DFT results

## BaGe$_{2}$PdSi (space group I4mm), (100)-plane biaxial strain: +3%
MACE-MPA-0 (machine-learned potential) results
lowest Γ-point phonon frequency excluding acoustic modes (imaginary reported as negative): 78.87 cm-1

## A15 IrV$_{3}$, ε_[001] = -1.5%, uniaxial
GGA-PBEsol results
lowest Γ-point phonon frequency excluding acoustic modes (imaginary reported as negative): 136.2 cm-1